DFT results

Q: What does BEEF-vdW give for triclinic InGaV2O8 (indium gallium vanadium oxide) (No. 2) (2/2 superlattice) (remark: doubtful)?
A: The hole effective mass (harmonic mean over directions) is 2.921 m0.

Q: What does M11-L give for monoclinic LaAlTeSe (No. 6) (1/1 superlattice)?
A: The hole effective mass (harmonic mean over directions) is 0.510 m0.

Task: estimate the HSE result for monoclinic RbAlP (rubidium aluminum phosphide) (No. 12).
Answer: hole effective mass (harmonic mean over directions) 0.477 m0

Task: estimate the MS0 result for In3GaTe2S2 (Pm).
Answer: hole effective mass (harmonic mean over directions) 0.705 m0